DFT results

DFT-PBEsol predicts that the Sr-La-Au-Sn compound SrLaAu₄Sn₄ [P4/nmm] (2 + 2 superlattice) has a theoretical band gap of 0.0 eV. DFT-PBEsol predicts that the lanthanum aluminum iron oxide La₂AlFeO₆ [Fm3̄m] (1 + 1 superlattice) (remark: doubtful: the run may have ended in a false, metastable or unconverged electronic or spin state) has a mass per unit volume of 6.851 g/cm³, a nearest-neighbor distance averaged over all atoms of 2.042 angstrom, a length of lattice vector a of 7.622 angstrom, an average distance from Al to its 6 nearest neighbors of 1.871 angstrom and an average distance from Fe to its 6 nearest neighbors of 1.940 angstrom. MACE-MPA-0+D3(BJ) (machine-learned potential) gives the zinc cadmium titanium oxide ZnCdTi₂O₆ [R3] (1 + 1 superlattice) a VRH shear modulus G of 62.70 GPa, a polycrystalline Young's modulus (Hill) of 166.6 GPa, an ω_max(Γ) of the simulation cell of 785.7 cm^-1, a Hill-averaged Poisson ratio of 0.328, a polycrystalline longitudinal sound velocity of 6.625 km/s and a polycrystalline transverse sound velocity of 3.350 km/s. DFT-PBEsol predicts that YNi₂SiGe [Pma2] (2 + 2 superlattice) has an incompressibility of 145 GPa.